First-principles data

Compound; Space group; System; Functional; Remark; Surface energy per unit area [J/m2]
CaGaAs; Pnma; (101) surface; r2SCAN; -; 0.73
RhSbZr; F-43m, No. 216; (331) face; r²SCAN+rVV10; may be polar; 2.12
KTe2Y; R-3m, No. 166; (0001) face; r²SCAN+rVV10; -; 0.52
CoFe8; I4/mmm, No. 139; (001) face; r2SCAN; -; 2.52
Zn3Al2S6; R3; (11-20) surface; r2SCAN; -; 0.61
As2Cd; I4_122, No. 98; (110) face; r²SCAN+rVV10; -; 0.74
O9Re2V; P4/ncc, No. 130; (001) face; r²SCAN+rVV10; -; 0.26
K2CuAs; Cmcm; (100) surface; r²SCAN+rVV10; -; 0.36